ScPt2Si3 in C2/m by r2SCAN => ε″ (interband, 3 eV) 18, ε″ (interband, 5 eV) 9.0